Computed values

We ran GGA-PBEsol on W-site Al impurity at the edge dislocation (b = 1/2⟨111⟩) in cubic W (space group Im-3m, no. 229) (dislocation with b = 1/2⟨111⟩ lying along ⟨112⟩ in the (110) slip plane, defect–image distance 7.7 Å along the line) and found that its Al nearest-neighbour distance in bulk is 2.75 angstrom and its Lowdin charge of Al, bulk is -0.58 e. We ran HSE06+D3(BJ)//r2SCAN+rVV10 on a 6-atom Ag cluster on α-cristobalite SiO2(101) with 4.9 F per nm² (unreacted with the surface) (remark: the same calculation in r2SCAN+rVV10 missed its lab check) and found that its energy of the heaped or upright form less the flat-lying form is 0.21 eV. When gaseous Hf(OMe)4(py) (py: pyridine) is calculated with PBE0-D3(BJ), the shortest Hf-O distance, centre to ligand is 1.924 angstrom, the longest Hf–O coordination distance at the Hf center is 1.966 angstrom, the interatomic distance between the central hafnium atom and the nitrogen atom of the ligand is 2.445 angstrom, the central Hf atomic charge from intrinsic atomic orbitals is 1.56 e and the q(Hf) of the central atom from Bader analysis is 2.69 e. We ran r2SCAN with HSE06 band edges on an interstitial Cr atom (Cr_i) in cubic C (space group Fd-3m, no. 227) (remark: a lower state may be missing; less sure for a partly filled d or f shell; a charge may not be stable; the host's gap may be too narrow) and found that its (-/2-) CTL above the VBM is 5.25 eV and its (-/2-) CTL below the CBM is 0.05 eV. When CH3F(a) → CH3(a) + F(a) on the Si-terminated (112) face of the tetragonal polymorph of MoSi2 is calculated with harmonic transition-state theory on rev-vdW-DF2 (remark: this method missed its lab check on barriers; a structure isn't fully relaxed), the 200 °C forward rate constant, log10(k/s⁻¹) is 7.5, the 300 °C forward rate constant, log10(k/s⁻¹) is 8.3, the 400 °C forward rate constant, log10(k/s⁻¹) is 8.9, the log10(k_rev/s⁻¹) at 300 °C, per site at unit coverages is -16.6 and the log10 of the reaction probability per incident gas molecule at 300 °C is -4.1. We ran HSE06-D3(BJ)//r2SCAN+rVV10 on the ligand transfer F* + AlH(CH3)2 → H* + AlF(CH3)2, which hands H to a top Al atom (originally bonded to 2 O and 2 F) on amorphous Al2O3 (7.2 F nm⁻²) (in-plane supercell area: 1.11 nm2) (remark: r2SCAN+rVV10 missed its lab check on barriers; no saddle was found; one patch of a glass that a learned potential made; the barrier may be largely the molecule's release from another site; the surface is metastable, as it has a lower form) and found that its reaction barrier with respect to the adsorbed reactant is 1.76 eV. When an O atom (bonded to 2 In and 2 Zn; 3.74 Å from the defect) at an O vacancy holding two H (charge 0; as two H on metals; the missing O was bonded to 4 In; nearest metals In at 2.2 Å, In at 2.2 Å, In at 2.2 Å, In at 2.3 Å and In at 3.7 Å) in amorphous In-Ga-Zn oxide (In:Ga:Zn = 4:1:1) is calculated with LAK on r2SCAN geometries (remark: such values missed their lab check; a learned potential made the glass; includes a lasting rearrangement of the glass), the ¹⁷O quadrupolar coupling constant C_Q is 2.39 MHz. When gaseous ZnCl2(PMe3) (name: dichloro(trimethylphosphine)zinc) is calculated with ωB97X-D3(BJ), the Zn Hirshfeld charge is 0.39 e, the charge on each chlorine atom by Hirshfeld partitioning is -0.38 e and the Hirshfeld charge on the trimethylphosphine ligand is 0.37 e. When a two-atom system of uncharged K and As in free space (lowest-lying state found, taken as positive with the positive pole at As) is calculated with scalar-relativistic r2SCAN, the dipole moment μ at an interatomic distance of 1.8 Å is -6.13 D, the dipole moment μ at an interatomic distance of 2 Å is -6.56 D, the dipole moment μ at an interatomic distance of 2.2 Å is -7.18 D, the dipole moment μ at an interatomic distance of 2.4 Å is -7.98 D and the dipole moment μ at an interatomic distance of 2.6 Å is -8.76 D. When the etch step (*N)2(*NH)Si(OH) + H2O(g) → (*N)2Si(OH)2···*NH2 (H2O adding across the Si-N back bond (to *NH)) on (0001) surface of β-Si3N4 terminated by NH2 (6.0 nm⁻²) and NH (6.0 nm⁻²) (lateral cell size: 1.50 nm²) is calculated with r2SCAN+rVV10 (remark: charges from the smooth valence density), the Bader charge of the reacting Si atom at the transition state is 3.10 e, the Bader charge of the reacting N atom at the transition state is -1.90 e, the Bader charge of the reacting O atom at the transition state is -1.40 e and the Bader charge of the reacting H atom at the transition state is 0.56 e. When an O vacancy near the interface of a SiO2 layer on top of Si3N4 (interface 2, depth 2.6 Å into a-SiO2, first shell of 2 Si, Fermi energy at the a-Si3N4 VBM, molecular O2 as reference) is calculated with r²SCAN (remark: one site in one model; not converged with the cell's size; not checked against measurements), the E^f (q = +2) is 4.69 eV. We ran LDA on polar o-Hf0.5Zr0.5O2 with 3.12% of the cations replaced by Ca and 1.56% of the O sites left vacant as compensation ((111) film, -2% biaxial strain, Zr16Hf15CaO63 SQS cell, single domain, axis 1 = long axis, axis 3 ∥ P (fluorite reference)) (remark: not checked against measurements) and found that its e33 is -2.09 C m⁻², its e31 is -0.63 C m⁻², its e32 is -1.73 C m⁻², its e15 is -0.03 C m⁻² and its e24 is 0.75 C m⁻².